We ran r2SCAN on HSE06 geometries on B in an interstitial position (Bᵢ) in α-quartz SiO₂ [P3₂21, #154] (charge +2, spin 1/2, about C1 symmetry, nucleus: O with 2 Si at 1.59 to 1.63 Å, 2.67 Å from the atom with the most spin) (remark: this charge is never the stable one) and found that its quadrupole coupling eQVzz/h of ¹⁷O is -5.06 MHz and its net spin on the atom (in its Voronoi cell) is 0.060 electrons.
We ran r2SCAN on HSE06 geometries on Hf-site Ni (Ni_Hf) in monoclinic HfO₂ (charge +2, spin 1, about C1 symmetry, nucleus: O with 3 Hf at 2.02 to 2.18 Å, 2.76 Å from the atom with the most spin) (remark: a lower, rearranged state exists; the sign means little, as η is near 1) and found that its quadrupole coupling eQVzz/h of ¹⁷O is 1.26 MHz.